First-principles data

the CH3CNC + O → CH2CNC + OH reaction with all species adsorbed on Ru(10-15) was studied in r2SCAN+rVV10//rev-vdW-DF2 (remark: not checked against measurements), where its ΔEr (each adsorbed species calculated separately) equals 0.26 eV.
the reaction MoO2Cl2* + BH2* → MoO2Cl* + BH2Cl* on Mo(111) was studied in r2SCAN+rVV10//rev-vdW-DF2 (remark: this method puts whole depositions too far uphill), where its ΔEr (each adsorbed species calculated separately) equals 0.59 eV.